Calculated properties

Cd3HgSe2Te2 (Pm), neutral missing Te atom (next to 3 Cd and 1 Hg), 32-atom supercell; r²SCAN; average outward breathing displacement of the defect's nearest neighbours -0.413 Å; max. displacement of host atoms 2.535 Å
Na2ScAgCl6 (R3), neutral missing Na atom (site 1 of 2), 30-atom supercell; GGA-PBEsol; average outward breathing displacement of the defect's nearest neighbours 0.030 Å; max. displacement of host atoms 0.328 Å
Co8Pt (I4/mmm), neutral Co vacancy (next to 10 Co and 2 Pt), 27-atom cell; r²SCAN; average outward breathing displacement of the defect's nearest neighbours -0.004 Å; max. displacement of host atoms 0.089 Å
Sr2AuGe3 (Fmmm), neutral missing Ge atom (site 2 of 2), 24-atom supercell; r²SCAN; average outward breathing displacement of the defect's nearest neighbours -0.011 Å; max. displacement of host atoms 0.179 Å
Cd4HgZnS6 (P3m1), neutral S vacancy (site 1 of 6), 36-atom cell; r²SCAN; average outward breathing displacement of the defect's nearest neighbours -0.348 Å; max. displacement of host atoms 0.502 Å
ordered Sn0.25Ge0.3125Si0.4375 (Cm), neutral Ge-on-Si antisite (site 3 of 7), 32-atom supercell; r²SCAN; average outward breathing displacement of the defect's nearest neighbours 0.028 Å; max. displacement of host atoms 0.036 Å
TiMo7 (P4/mmm), neutral missing Mo atom (site 3 of 4), 32-atom supercell; r²SCAN; average outward breathing displacement of the defect's nearest neighbours -0.033 Å; max. displacement of host atoms 0.033 Å
HfSn3S5Se3 (Pm), neutral Se-on-S antisite (site 5 of 5), 36-atom supercell; r²SCAN+D3(BJ); average outward breathing displacement of the defect's nearest neighbours 0.018 Å; max. displacement of host atoms 0.027 Å
CaPt3B (P-31m), neutral missing Ca atom (14-fold site), 30-atom supercell; r²SCAN; average outward breathing displacement of the defect's nearest neighbours -0.056 Å; max. displacement of host atoms 0.622 Å
Nb6RhAu (Pm-3), neutral Nb-on-Rh antisite, 32-atom supercell; r²SCAN; average outward breathing displacement of the defect's nearest neighbours 0.025 Å; max. displacement of host atoms 0.027 Å
Ba7Al4Ge9 (Fmm2), neutral missing Ge atom (site 3 of 5), 40-atom supercell; r²SCAN; average outward breathing displacement of the defect's nearest neighbours -0.119 Å; max. displacement of host atoms 0.329 Å
Ca2Ni4ZnP3 (P-4m2), neutral P-on-Ni antisite (site 1 of 3), 30-atom supercell; r²SCAN; average outward breathing displacement of the defect's nearest neighbours 0.171 Å; max. displacement of host atoms 0.360 Å